Calculated properties

Crystal, Theory, Nearest-neighbour C_ads–Ta_surf distance [Å], Nearest-neighbour H_ads–Ta_surf distance [Å], Longest C-C bond length in the adsorbate [Å], d(C–H) in the adsorbate [Å]
cyclo[CH2CH2CH2CHCH] adsorbed on N-terminated ε-TaN(10-11), rev-vdW-DF2, 2.22, 2.13, 1.55, 1.15